Q: What does HSE give for SrPt₃Si₂ (P6₃/mmc, #194)?
A: The DOS near EF (about ±0.4 eV) is 0.305 states/eV per atom.

Q: What does vdW-DF3-opt1 give for a neutral interstitial N atom in ordered Zr₀.₅Ti₁.₅Ge (I4mm, #107) (30-atom cell)?
A: The DOS near EF (about ±0.4 eV) is 0.895 states/eV per atom.

Q: What does mTASK give for a neutral Pd interstitial in PtPd3In4 (R3) (32-atom cell)?
A: The DOS near EF (about ±0.4 eV) is 0.259 states/eV per atom.

Task: estimate the GGA-PBEsol result for Bi substituting for Nb in a sheet of NbS2 (1 in 12).
Answer: DOS near EF (about ±0.4 eV) 0.395 states/eV per atom

Task: estimate the BEEF-vdW result for ZrTaCo₂Ni₂ (Imm2, #44) (remark: doubtful: the average over energy may be far from the value at the Fermi level itself, and can even change the other way).
Answer: DOS near EF (about ±0.4 eV) 1.286 states/eV per atom

Task: estimate the HSE result for AuInSb (F-43m).
Answer: DOS near EF (about ±0.4 eV) 0.456 states/eV per atom

Q: What does DFT-LDA give for In5AlN4P2 (P3m1)?
A: The DOS near EF (about ±0.4 eV) is 0.100 states/eV per atom.

Task: estimate the r²SCAN result for a neutral missing Hf atom in Hf₂Zr₃MoN₆ (P31m, #157) (36-atom cell).
Answer: DOS near EF (about ±0.4 eV) 0.382 states/eV per atom

Q: What does vdW-DF-cx give for a neutral Rh vacancy in Ca6RhPt (P-31c) (32-atom cell)?
A: The DOS near EF (about ±0.4 eV) is 0.568 states/eV per atom.

Task: estimate the r²SCAN result for a neutral missing S atom in Pd₅S₂ (P1̄, #2) (28-atom cell).
Answer: DOS near EF (about ±0.4 eV) 0.580 states/eV per atom

Task: estimate the r²SCAN+SOC result for a substitutional Y impurity at the Sc site (6-fold site) in Sc₄ZnN₃ (P6₃/mmc, #194) (4.17% Y).
Answer: DOS near EF (about ±0.4 eV) 0.368 states/eV per atom

Task: estimate the r²SCAN result for SrAgIn (P31m, #157).
Answer: DOS near EF (about ±0.4 eV) 0.554 states/eV per atom

Q: What does HSE give for a neutral interstitial H atom in VIr₆Rh (P4/mmm, #123) (32-atom cell)?
A: The DOS near EF (about ±0.4 eV) is 0.659 states/eV per atom.

Task: estimate the HSEsol result for Pb substituting for Ag in TiMo5IrAg (Pmm2) (1 in 4).
Answer: DOS near EF (about ±0.4 eV) 0.705 states/eV per atom

Q: What does GGA-PBEsol give for a substitutional N impurity at the O site (site 3 of 3) in WPO₅ (C2/c, #15) (1 in 20)?
A: The DOS near EF (about ±0.4 eV) is 0.384 states/eV per atom.

Task: estimate the GGA-PBEsol result for a substitutional Ag impurity at the Cu site in Rh₃Cu (I4/mmm, #139) (25% Ag).
Answer: DOS near EF (about ±0.4 eV) 1.494 states/eV per atom

Q: What does BEEF-vdW give for a substitutional W impurity at the Ti site in TiMnCu₄Ga₂ (P4/mmm, #123) (1 in 4)?
A: The DOS near EF (about ±0.4 eV) is 0.391 states/eV per atom, the spin polarisation near the Fermi level is 2.57 %, the total spin magnetic moment of the cell is 15.98 μ_B and the largest local magnetic moment (spin contribution) is 3.553 μ_B.

Task: estimate the GGA-PBEsol result for a substitutional Mo impurity at the Fe site (site 1 of 4) in Fe₄Co₄PtNi (P4mm, #99) (1 in 16).
Answer: DOS near EF (about ±0.4 eV) 0.930 states/eV per atom, spin polarisation near the Fermi level -46.21 % and largest local magnetic moment (spin contribution) 2.828 μ_B

Q: What does HSE give for a substitutional Lu impurity at the Sc site (site 1 of 3) in Sc₃Zr (C2/m, #12) (1 in 24)?
A: The DOS near EF (about ±0.4 eV) is 1.210 states/eV per atom.

Q: What does GGA-PBEsol give for a neutral Au vacancy (site 4 of 5) in Au14AgAl (P4/mmm) (32-atom cell)?
A: The DOS near EF (about ±0.4 eV) is 0.303 states/eV per atom.

Task: estimate the mBEEF result for a neutral missing Al atom (next to 8 Al, 2 Cu and 2 Ti) in TiAgCuAl₉ (P4mm, #99) (24-atom cell).
Answer: DOS near EF (about ±0.4 eV) 0.451 states/eV per atom

Task: estimate the GGA-PBEsol result for a substitutional Ga impurity at the Ge site (9-fold site) in ordered Ta₅Ge₂.₅Si₀.₅ (I422, #97) (20% Ga).
Answer: DOS near EF (about ±0.4 eV) 0.317 states/eV per atom

Q: What does r²SCAN give for Mo substituting for Ti in ZrTiTa2N4 (Pmm2) (1 in 4)?
A: The DOS near EF (about ±0.4 eV) is 0.330 states/eV per atom.

Task: estimate the r²SCAN result for a substitutional Ge impurity at the P site (6-fold site) in SrHfP₂ (R3m, #160) (1 in 14).
Answer: DOS near EF (about ±0.4 eV) 0.207 states/eV per atom